First-principles data

With r2SCAN+rVV10, we obtain for Sc-doped polar orthorhombic Hf0.25Zr0.75O2 (Pca2₁) with Sc on 6.25% of cation sites and charge-compensating vacancies on 1.56% of O sites (stress-free, one SQS (Zr23Hf7Sc2O63), homogeneous switching, polar layers become spacers and spacers become polar) (remark: this method missed its lab check; real films switch at far lower fields) an Ec,int from the path's maximum slope, forward direction of 9.9 MV/cm and an intrinsic coercive field from max. dE/dP along the path, backward switching of 9.0 MV/cm.